Simulation summary

* GaAl2N3 (space group P3m1): LAK conduction-band effective mass 0.32 m_0
* natisite-type Li2TiGeO5, P = 15 GPa: DFT-LDA conduction-band effective mass 1.36 m_0
* ordered Sr0.5Ca0.5O (space group R-3m), under uniaxial strain of +2.4% in the [0001] direction, other dimensions fixed: GGA-PBE conduction-band effective mass 0.56 m_0
* NaCuTe (space group P4/nmm): r2SCAN meta-GGA conduction-band effective mass 0.14 m_0
* SnGe6SeTe6 (space group Cm): GGA-PBEsol conduction-band effective mass 0.28 m_0
* Zr3Si3N8 (space group R3): GGA-PBEsol (remark: doubtful) conduction-band effective mass 1.06 m_0
* NaLaZr2O6 (space group P4/mmm): LAK conduction-band effective mass 0.65 m_0
* Ba2PbSnO6 (space group Fm-3m): mBJ conduction-band effective mass 0.13 m_0
* HfGeSi2O8 (space group P3m1), P = 1.5 GPa: GGA-PBE conduction-band effective mass 0.64 m_0
* ordered WS1.5Te0.5 (space group P3m1): rev-vdW-DF2 conduction-band effective mass 0.45 m_0
* Ca8Sb4OH2 (space group I4/mmm): vdW-DF conduction-band effective mass 0.77 m_0
* anti-CdCl2-type Cs2O (space group R-3m), (0001)-plane biaxial strain: -2.25%, cell clamped out of plane: GGA-PBEsol conduction-band effective mass 0.35 m_0